Calculated properties

Hg$_{2}$MgSSe$_{2}$ (Cmc2$_{1}$) / GGA-PBEsol / minimum optical phonon frequency ω$_{min}$ at the Γ point (imaginary modes negative): 23.64 cm^-1
Fe$_{2}$Ni$_{4}$Pt (Cm) / GGA-PBEsol / minimum optical phonon frequency ω$_{min}$ at the Γ point (imaginary modes negative): 103.6 cm^-1
HfIn$_{4}$Pd$_{5}$ (P4/mmm) / PET-OMat-S (machine-learned potential) / minimum optical phonon frequency ω$_{min}$ at the Γ point (imaginary modes negative): 32.49 cm^-1
AuBi$_{6}$Pd$_{3}$Sb$_{2}$ (R$\bar{3}$) / SevenNet-0 (machine-learned potential) / minimum optical phonon frequency ω$_{min}$ at the Γ point (imaginary modes negative): 16.26 cm^-1
BaMgAu (P4/nmm) / GGA-PBEsol / minimum optical phonon frequency ω$_{min}$ at the Γ point (imaginary modes negative): 48.44 cm^-1
AlGa$_{2}$LaMg (I$\bar{4}$m2) / MACE-MPA-0 (machine-learned potential) / minimum optical phonon frequency ω$_{min}$ at the Γ point (imaginary modes negative): 81.58 cm^-1
MoNi$_{2}$ (P6/mmm) / GGA-PBEsol / minimum optical phonon frequency ω$_{min}$ at the Γ point (imaginary modes negative): 105.1 cm^-1
Ta2VO6 (C2/m) / CHGNet 0.3.0 (machine-learned potential) / minimum optical phonon frequency ω$_{min}$ at the Γ point (imaginary modes negative): 82.75 cm^-1
AsPSr$_{2}$Zn (Cmc2$_{1}$) / GGA-PBEsol / minimum optical phonon frequency ω$_{min}$ at the Γ point (imaginary modes negative): 76.37 cm^-1
CaGaI$_{3}$ (C2/m) / PET-OMAD-S (machine-learned potential) / minimum optical phonon frequency ω$_{min}$ at the Γ point (imaginary modes negative): 22.84 cm^-1
Pb$_{4}$SeSnTe$_{4}$ (R$\bar{3}$m) / GGA-PBEsol / minimum optical phonon frequency ω$_{min}$ at the Γ point (imaginary modes negative): 32.60 cm^-1
Fe2Al (I41/amd) / r2SCAN meta-GGA / minimum optical phonon frequency ω$_{min}$ at the Γ point (imaginary modes negative): 113.1 cm^-1
Mn$_{2}$Ti$_{7}$ (C2/m) / GGA-PBEsol / minimum optical phonon frequency ω$_{min}$ at the Γ point (imaginary modes negative): 83.24 cm^-1
Bi$_{2}$CaIn$_{3}$ (C2/c) / GGA-PBEsol / minimum optical phonon frequency ω$_{min}$ at the Γ point (imaginary modes negative): 18.07 cm^-1
ZrTi4Fe5 (P4/mmm) / MACE-MPA-0 (machine-learned potential) / minimum optical phonon frequency ω$_{min}$ at the Γ point (imaginary modes negative): 63.68 cm^-1
IrCo3Ni2 (P3m1) / GGA-PBEsol / minimum optical phonon frequency ω$_{min}$ at the Γ point (imaginary modes negative): 70.90 cm^-1
Ta4WRu (P4/mmm) / GGA-PBEsol / minimum optical phonon frequency ω$_{min}$ at the Γ point (imaginary modes negative): 74.44 cm^-1
SnZr$_{2}$ (I4/mcm) / PET-OMat-S (machine-learned potential) / minimum optical phonon frequency ω$_{min}$ at the Γ point (imaginary modes negative): 57.94 cm^-1
Bi$_{2}$NaO$_{6}$Ru (P2$_{1}$/c) / SevenNet-l3i5 (machine-learned potential) (remark: not the ground state) / minimum optical phonon frequency ω$_{min}$ at the Γ point (imaginary modes negative): 49.82 cm^-1
HfNTi (P3m1) / PET-OMat-S (machine-learned potential) / minimum optical phonon frequency ω$_{min}$ at the Γ point (imaginary modes negative): 159.7 cm^-1
Ni4Au3 (I4/mmm) / PET-OMat-S (machine-learned potential) / minimum optical phonon frequency ω$_{min}$ at the Γ point (imaginary modes negative): 50.68 cm^-1
Ag4TeSe5 (I4/m) / GGA-PBEsol / minimum optical phonon frequency ω$_{min}$ at the Γ point (imaginary modes negative): 53.59 cm^-1
RuIrCo4 (Amm2) / SevenNet-0 (machine-learned potential) / minimum optical phonon frequency ω$_{min}$ at the Γ point (imaginary modes negative): 57.00 cm^-1
ordered Hf$_{0.5}$Ti$_{1.5}$Mn (P4/mmm) / GGA-PBEsol / minimum optical phonon frequency ω$_{min}$ at the Γ point (imaginary modes negative): 48.84 cm^-1